Simulation summary

Within Boltzmann equation in PET-OMAD, on a structure that the potential relaxed and DFT didn't, K₂PdAs₂ [Cmcm] (temperature: 300) is found to have a MLIP-BTE fraction of phonon thermal conductivity arising from intermode tunneling at room temperature of 20 %, a fraction of the scattering of heat-carrying phonons arising from four-phonon (4ph) processes at room temperature in a Boltzmann transport calculation with a machine learning interatomic potential (MLIP) of 17 % and a thermal-conductivity-weighted median phonon mean free path at room temperature from the BTE with a machine-learning interatomic potential of 9.5 nm.
Within Boltzmann equation in PET-MAD, on a structure that the potential relaxed and DFT didn't, Si₃O₄NCl [Cm] (temperature: 300) is found to have a MLIP-BTE fraction of phonon thermal conductivity arising from intermode tunneling at room temperature of 1 %, a fraction of the scattering of heat-carrying phonons arising from four-phonon (4ph) processes at room temperature in a Boltzmann transport calculation with a machine learning interatomic potential (MLIP) of 13 % and a thermal-conductivity-weighted median phonon mean free path at room temperature from the BTE with a machine-learning interatomic potential of 23.0 nm.